Simulation summary

NbRu3TaW (P4mm) by PET-MAD-S 1.6 (machine-learned potential) => lowest optical phonon at the zone centre (negative if imaginary) 45.42 cm⁻¹
GaNi6Zr (P4/mmm) by HSE => lowest optical phonon at the zone centre (negative if imaginary) 127.7 cm⁻¹
BiCaLaO6Zr (R3) by SevenNet-0 (machine-learned potential) => lowest optical phonon at the zone centre (negative if imaginary) 92.47 cm⁻¹
NbY5Zn6 (Immm) by PET-MAD-S 1.6 (machine-learned potential) => lowest optical phonon at the zone centre (negative if imaginary) 27.11 cm⁻¹